Task: estimate the r2SCAN+rVV10 result for In6Se3TeS2 (space group #8).
Answer: hole eff. mass (directional harmonic avg.) 0.261 m_e and maximum zone-centre phonon frequency ω_max of the modelled cell 289.0 1/cm

Task: estimate the DFT-PBE result for Cd4MgHg3S4Se4 (space group #156).
Answer: hole eff. mass (directional harmonic avg.) 0.146 m_e

Task: estimate the RPBE result for AlB2N3 (space group I-4m2) (remark: doubtful).
Answer: hole eff. mass (directional harmonic avg.) 0.806 m_e

Q: What does GLLB-SC give for a sheet of 1T-HfS2 (thickness 1 layer)?
A: The hole eff. mass (directional harmonic avg.) is 0.297 m_e.

Task: estimate the r2SCAN+D4 result for a sheet of In3GaSe4 (space group #6) (thickness 1 layer) (remark: doubtful).
Answer: hole eff. mass (directional harmonic avg.) 6.069 m_e

Task: estimate the revPBE result for SnGe3Te4 (space group #8).
Answer: hole eff. mass (directional harmonic avg.) 0.211 m_e

Task: estimate the DFT-PBE result for Cs4MnCoS4 (space group #23) (remark: doubtful).
Answer: hole eff. mass (directional harmonic avg.) 2.934 m_e and mixing energy relative to Cs2MnS2 and Cs2CoS2 in the Ibam structure 9.682 meV atom⁻¹

Task: estimate the DFT (LDA) result for InAlO3 (space group #8) (remark: doubtful).
Answer: hole eff. mass (directional harmonic avg.) 3.191 m_e